DFT results

- rhombohedral Ba3(AsO4)2 (space group No. 166), As-site Mo, at the defect's most favorable μ limit: r2SCAN with HSE06 band edges defect formation energy at mid-gap -0.61 eV
- tetragonal Ga2GeTe (space group No. 122), Te-site N, at the defect's most favorable μ limit: r2SCAN+rVV10 with HSE06 band edges defect formation energy at mid-gap 2.03 eV
- monoclinic Li4SeO5 (space group No. 15), O self-interstitial, at the defect's most favorable μ limit: r2SCAN with HSE06 band edges defect formation energy at mid-gap 2.87 eV
- Sr3CaHf4O12 (space group Pm), interstitial H, in the growth that favours it most: r2SCAN with HSE06 band edges defect formation energy at mid-gap 1.15 eV
- rhombohedral Cd4ZnTe5 (space group No. 160), Cd-on-Zn antisite defect, at the defect's most favorable μ limit: r2SCAN+rVV10 with HSE06 band edges (remark: Its formation energy is below zero at every Fermi level, so either the crystal takes up this defect in bulk, or a competing phase that would limit it isn't listed) defect formation energy at mid-gap -0.20 eV
- monoclinic Li3BO3 (space group No. 14), O-site vacancy, 4e site, x = 0.47, y = 0.14, z = 0.4, in the growth limit that most favours the defect: r2SCAN with HSE06 band edges defect formation energy at mid-gap 1.61 eV
- alpha-Ga2O3 (space group No. 167), O-site Cl, at the defect's most favorable μ limit: r2SCAN with HSE06 band edges (remark: further charges may be stable) defect formation energy at mid-gap 1.73 eV
- orthorhombic MgZnSe2 (space group No. 31), Mg self-interstitial, at the defect's most favorable μ limit: r2SCAN+rVV10 with HSE06 band edges (remark: further charges may be stable) defect formation energy at mid-gap 1.46 eV
- orthorhombic Zn3BeO4 (space group No. 31), Be-site Li, at the defect's most favorable μ limit: r2SCAN with HSE06 band edges (remark: further charges may be stable) defect formation energy at mid-gap 0.80 eV
- tetragonal Sr4CaO5 (space group No. 87), Ca-on-Sr antisite defect, at the defect's most favorable μ limit: r2SCAN with HSE06 band edges defect formation energy at mid-gap 0.15 eV
- cubic Sc3Ga5O12 (space group No. 230), O-site F, at the defect's most favorable μ limit: r2SCAN with HSE06 band edges (remark: further charges may be stable) defect formation energy at mid-gap -0.03 eV
- cubic Ge(SeO3)2 (space group No. 205), O-site Cl, at the defect's most favorable μ limit: r2SCAN with HSE06 band edges defect formation energy at mid-gap 2.44 eV